Compound  Space group  Theory  Computed smallest direct gap [eV]
OPbTeZn  P6_3mc, hexagonal  DD-r2SCANH  2.769